Calculated properties

| Compound | Space group | Case | Theory | Remark | Result |
|---|---|---|---|---|---|
| C11H20N2Te3 | P1, #1 | - | r2SCAN+D3(BJ) | doubtful | hole effective mass (harmonic mean over directions) 2.938 m_0 |
| Li2TlGaSe4 | I-42m | - | DFT (PBEsol) | - | hole effective mass (harmonic mean over directions) 0.325 m_0 |
| C6H9N3S2 | P21, #4 | +3% equibiaxial strain in (001), other strain components zero | rVV10 | doubtful | hole effective mass (harmonic mean over directions) 6.870 m_0 |
| Pb3CdS2Se2 | R3m | -1.5% biaxial strain in the (11-20) plane | vdW-DF-cx | - | hole effective mass (harmonic mean over directions) 0.245 m_0; strain energy 3.413 meV/atom; mean in-plane stress σ_∥ (positive = tensile) -1.433 GPa |
| Sn2HgC3N6 | C2/m | - | WC | - | hole effective mass (harmonic mean over directions) 0.874 m_0 |
| Ni3PtSb4Ti3 | Cm, #8 | with the lattice vectors of Ti3Ni3PtBi4 | r2SCAN meta-GGA | - | hole effective mass (harmonic mean over directions) 0.759 m_0 |
| ordered Mg0.5Zn0.25Hg0.25S0.25Se0.75 | Pm, #6 | 4 GPa | optB88-vdW | - | hole effective mass (harmonic mean over directions) 0.323 m_0 |
| CaPb2Te3 | I4/mmm, #139 | - | DFT-LDA | doubtful | hole effective mass (harmonic mean over directions) 0.135 m_0 |